We ran SevenNet-0 (machine-learned potential) on FeSi-type RuGe and found that its atomic volume is 14.7 Å^3/atom.